Calculated properties

- double perovskite Ca2MgTeO6, partner: Ag(111): r2SCAN r²SCAN adhesion energy per unit area on silver (111) 0.62 J/m^2